Simulation summary

[GGA-PBE] PSe3Si [#14] (remark: doubtful): electron band mass = 1.02 m₀
[LAK] C2SiZr [#160]: electron band mass = 0.75 m₀
[GGA-PBEsol] MgCd2ZnO4 [Pm]: electron band mass = 0.14 m₀
[PBE+D3] rock-salt potassium bromide [#225], at 3 GPa: electron band mass = 0.36 m₀; vs experiment: KBr (Fm-3m) at ambient pressure: electron mass = 0.7 m_e (polaron mass, cyclotron resonance)
[PBE+D4] carbon (C) [#227]: electron band mass = 0.40 m₀; vs experiment: electron mass = 0.386 m_e (diamond, single crystal, conductivity, time-resolved cyclotron resonance)
[GGA-PBE] SrGeTi2O6 [P4mm] (remark: doubtful): electron band mass = 1.01 m₀
[GGA-PBE] O12SeW3 [#25]: electron band mass = 0.70 m₀
[PBE+D3(BJ)] zinc-blende aluminium antimonide, -1.2% biaxial strain in the (111) plane (remark: doubtful): electron band mass = 0.37 m₀; vs experiment: unstrained AlSb (zincblende, F-43m): electron mass = 0.39 m_e